At the r2SCAN level, intermetallic Ti$_{2}$CrPt [Fm$\bar{3}$m, no. 225] shows an average Fermi velocity of 3.002 10⁵ m/s, a G$_{Hill}$ of 79.81 GPa, an E$_{Hill}$ of 211.4 GPa, an elastic modulus C$_{11}$ of 362.7 GPa, an elastic modulus C$_{12}$ of 120.2 GPa and an elastic modulus C$_{44}$ of 59.95 GPa. According to PBE, SnGe$_{3}$HfSiN$_{8}$ [Pm, no. 6] (+0.75% uniaxial strain along [100]) (remark: doubtful) has a reciprocal of the direction-averaged inverse hole effective mass of 1.604 m₀. At the LDA level, tantalum sulfide (TaS) [P6$_{3}$/mmc, no. 194] shows a volume per atom of 15 A^3/atom. According to PBE, GaAlSb2 [P3m1] (remark: doubtful: the gap is so narrow that the bands may be crossed or inverted) has a calculated lowest direct bandgap of 0.055 eV. According to PBE, TiCuAs [P63/mmc] has a DOS within ~0.2 eV of E$_{F}$ of 0.481 states/eV per atom. According to WC, a nanosheet of GeSSe (remark: doubtful: the gap is so narrow that the bands may be crossed or inverted) has a calculated VBM–CBM gap of 0.0 eV. Experimentally, unstrained SiC (3C, F-43m) has a smallest direct gap of 6.0 eV (298 K). At the PBE+D4 level, 3C-SiC [F$\bar{4}$3m, no. 216] (-1.5% biaxial strain in the (110) plane) shows a calculated lowest direct bandgap of 4.448 eV. In the lab, unstrained NaNO3 (nitratine, R-3c) shows a refractive index of 1.5 (at 589 nm, mean refractive index). According to PBE, NaNO3 [R32] (+2.25% shear strain between [1-100] and [0001]) has a lowest zone-centre optic mode frequency (negative when imaginary) of 45.41 cm^-1, an average high-frequency dielectric constant of 2.200 and an isotropically averaged refractive index n(λ → ∞) of 1.483.